anatase TiO2 with 2 Y for Ti and 2 interstitial H in 8 formula units, lowest arrangement found, stress-free, space group P1, the ideal anatase cell's axes a ≤ b | PBEsol on r2SCAN+rVV10 geometries (remark: not checked against measurements; the anatase cell is partly reconstructed) | mean Born effective charge of O along a -3.04 e | mean Born effective charge of O along b -2.53 e | mean Born effective charge of O along c -2.70 e | mean Born effective charge of H along a 0.78 e | mean Born effective charge of H along b 0.67 e | mean Born effective charge of H along c 1.01 e
reaction HCl* + O* → OH* + Cl* on Si-terminated C54-TiSi2(111) | harmonic transition-state theory on r2SCAN+rVV10//rev-vdW-DF2 (remark: the same calculation in rev-vdW-DF2 missed its lab check on barriers) | log10 of the backward rate constant in s⁻¹ (300 °C, per site at unit coverages) 8.8
slab model of the orthorhombic Pbcn ZrO$_2$ (001) surface (free-standing, 5 cation layers), indexing cell: 5.0 × 5.6 × 5.2 Å, adsorbates: none | one-shot HSE06 on r2SCAN+rVV10 orbitals and geometries (remark: not checked against measurements; the Pbcn crystal isn't quite a minimum; the k-mesh can miss a band edge) | electron affinity (from the bulk band edge, face with the higher vacuum level) 2.59 eV | electron affinity (from the bulk band edge, face with the lower vacuum level) 1.43 eV
the aqueous cleavage of the Ge-H bond of GeH2(GeH3)-H (a cluster model of germanium) by F⁻, 3 further explicit waters, etchant at 1 mol/L, direct path with no adduct | DLPNO-CCSD(T)/CBS//B3LYP-D4 plus ωB97M-V/SMD solvation (remark: this method missed its lab check; the change with temperature is unreliable; ωB97M-V's barriers for Ge and SiGe are far above those from measured etch rates) | log10 of the Eyring rate per bond in s⁻¹ (80 °C, 1 mol/L of etchant) -17.0
OH-terminated amorphous SiO$_2$ (4.1 OH nm⁻²), reaction O-H* + Ru(EtCp)2 → O-Ru(EtCp)* + EtCpH (Ru(EtCp)2 = bis(ethylcyclopentadienyl)ruthenium) at a full inhibitor layer of (dimethylamino)trimethylsilane (bound by SiMe3(NMe2) + H* → SiC3H9* + C2H7N; 2.8 per nm²), less one molecule per cell,, cell footprint 1.45 nm², gas pressure set to 10 Pa | transition-state theory on r2SCAN+rVV10 (remark: not checked against measurements; one patch of a glass that a learned potential made; the slab has a lower form; with estimated vibrations) | log10 of the net rate per site in s⁻¹, ignoring competing reactions (150 °C) -24.4 | log10 of the net rate per site in s⁻¹, ignoring competing reactions (250 °C) -20.3 | log10 of the net rate per site in s⁻¹, ignoring competing reactions (350 °C) -17.6
electron-impact fragmentation of AlI$_2$ gas into the cation AlI⁺ and the atomic anion I⁻ | ωB97M-V//ωB97X-D3(BJ) (remark: not checked against measurements) | thermochemical threshold energy at 0 K 7.29 eV
H$_2$O/TiC(100) adsorption system with a bare substrate, adsorbed without dissociation, 0.82/nm² | r2SCAN+rVV10 | deformation energy of the surface 0.05 eV | deformation energy of the adsorbate 0.00 eV | interaction energy of the deformed adsorbate and surface -0.76 eV | nonlocal dispersion term of the adsorption energy -0.12 eV | zero-point energy change on adsorption 0.09 eV | highest harmonic wavenumber of the adsorbate 3781 cm-1
dicobalt hexacarbonyl tert-butylacetylene adsorbed on a free monolayer of WSe2, coverage 0.66 per nm², intact | HSE06-D3//r2SCAN+rVV10 (remark: not checked against measurements) | adsorption energy (negative if bound) -1.23 eV